When a substrate-free layer, 1.22 nm thick, parallel to the (112) plane of Pt2Si (I4/mmm, #139) (6-layer slab at 300 K, current in the [1-10] direction) is calculated with PBEsol + non-self-consistent spin-orbit coupling on rescaled r2SCAN geometries (remark: not checked against measurements), the ballistic conductance per width (Fermi level shifted by -0.2 eV) is 6.62 G₀/nm, the ballistic conductance per width (Fermi level shifted by -0.1 eV) is 7.03 G₀/nm, the ballistic conductance per width (Fermi level shifted by +0.1 eV) is 5.03 G₀/nm and the ballistic conductance per width (Fermi level shifted by +0.2 eV) is 5.88 G₀/nm.

We ran PBEsol on rescaled r2SCAN geometries on a substrate-free layer, 1.12 nm thick, parallel to the (101) plane of Al2Cu (I4/mcm, #140) (18 atomic layers, Al termination top and bottom, bulk-truncated d12(Al–Cu) = 0.34 Å, ordered Cl adatoms (4.3 nm⁻²) on the top face only, 300 K, I ∥ [010]) (remark: not checked against measurements) and found that its ballistic conductance per width is 7.04 G₀/nm, its ballistic conductance per cross-sectional area is 0.485 ×10¹⁵ S/m², its ratio to the bulk's ballistic conductance per area is 0.508 and its ratio to the bulk's conductivity (at the same constant relaxation time) is 0.293.

When a free-standing 0.92 nm thick (100) film of Mo3Si (Pm-3n) (7 atomic layers, both faces Mo/Si-terminated, 300 K, current along the less conductive in-plane <100> axis) is calculated with PBEsol + non-self-consistent spin-orbit coupling on rescaled r2SCAN geometries (remark: not checked against measurements), the ballistic conductance per width is 8.37 G₀/nm, the ballistic conductance per cross-sectional area is 0.712 ×10¹⁵ S/m², the ratio to the bulk's ballistic conductance per area is 0.885 and the ratio to the bulk's conductivity (at the same constant relaxation time) is 0.567.

When a substrate-free layer, 4.96 nm thick, parallel to the (010) plane of Si2Ti (Cmcm, #63) (slab of 36 atomic planes cleaved to leave Si 1.99 Å above the underlying Ti plane on each face, conduction along [001] at 300 K) is calculated with PBEsol on rescaled r2SCAN geometries (remark: not checked against measurements), the ballistic conductance per width is 26.0 G₀/nm, the ballistic conductance per cross-sectional area is 0.409 ×10¹⁵ S/m², the ratio to the bulk's ballistic conductance per area is 1.07 and the ratio to the bulk's conductivity (at the same constant relaxation time) is 0.954.

When a substrate-free layer, 0.68 nm thick, parallel to the (111) plane of Pt (Fm-3m, #225) (3-atomic-layer slab, ordered N adsorption on the top side at a coverage of 7.5 × 10¹⁴ atoms/cm², conduction along [10-1] at 300 K) is calculated with RPBE on rescaled PBEsol geometries (remark: not checked against measurements), the ballistic conductance per width (Fermi level shifted by -0.2 eV) is 10.3 G₀/nm, the ballistic conductance per width (Fermi level shifted by -0.1 eV) is 9.77 G₀/nm, the ballistic conductance per width (Fermi level shifted by +0.1 eV) is 7.58 G₀/nm and the ballistic conductance per width (Fermi level shifted by +0.2 eV) is 7.33 G₀/nm.

We ran DFT-r2SCAN on a substrate-free layer, 1.13 nm thick, parallel to the (112) plane of AsNb (I41md, #109) (10-atomic-layer slab with inequivalent surfaces, ordered O overlayer adsorbed on the Nb-terminated top at a coverage of 3.2 atoms nm⁻², current in the [11-1] direction at 300 K) (remark: not checked against measurements; magnetic here, unlike the bulk, perhaps spuriously; functionals differ widely on its moments; very sensitive to the Fermi level) and found that its ballistic conductance per width (Fermi level shifted by -0.2 eV) is 1.97 G₀/nm, its ballistic conductance per width (Fermi level shifted by -0.1 eV) is 1.15 G₀/nm, its ballistic conductance per width (Fermi level shifted by +0.1 eV) is 1.28 G₀/nm and its ballistic conductance per width (Fermi level shifted by +0.2 eV) is 2.04 G₀/nm.

We ran DFT-r2SCAN on a substrate-free layer, 1.13 nm thick, parallel to the (110) plane of CoSi2 (Fm-3m, #225) (6-atomic-layer slab, ordered Cl adsorption on the top side at a coverage of 5 × 10¹⁴ atoms/cm², conduction along [001] at 300 K) (remark: not checked against measurements) and found that its ballistic conductance per width is 4.83 G₀/nm, its ballistic conductance per cross-sectional area is 0.332 ×10¹⁵ S/m², its ratio to the bulk's ballistic conductance per area is 0.419, its ratio to the bulk's conductivity (at the same constant relaxation time) is 0.186 and its ratio to the clean film's ballistic conductance (along the same crystal direction) is 0.884.

We ran PBEsol + non-self-consistent spin-orbit coupling on rescaled r2SCAN geometries on a substrate-free layer, 0.42 nm thick, parallel to the (10-11) plane of Re (P63/mmc, #194) (conduction along [11-2-3] at 300 K, 4 layers of atoms, each face ending in Re and cut 0.35 Å above the layer beneath) (remark: not checked against measurements; very sensitive to the Fermi level) and found that its ballistic conductance per width (Fermi level shifted by -0.2 eV) is 5.12 G₀/nm, its ballistic conductance per width (Fermi level shifted by -0.1 eV) is 4.66 G₀/nm, its ballistic conductance per width (Fermi level shifted by +0.1 eV) is 3.03 G₀/nm and its ballistic conductance per width (Fermi level shifted by +0.2 eV) is 4.47 G₀/nm.

When a substrate-free layer, 1.31 nm thick, parallel to the (110) plane of Al3Ru2 (I4/mmm, #139) (6-layer slab at 300 K, current in the [1-10] direction) is calculated with PBEsol + non-self-consistent spin-orbit coupling on rescaled r2SCAN geometries (remark: not checked against measurements), the ballistic conductance per width is 8.31 G₀/nm, the ballistic conductance per cross-sectional area is 0.494 ×10¹⁵ S/m², the ratio to the bulk's ballistic conductance per area is 0.967 and the ratio to the bulk's conductivity (at the same constant relaxation time) is 0.555.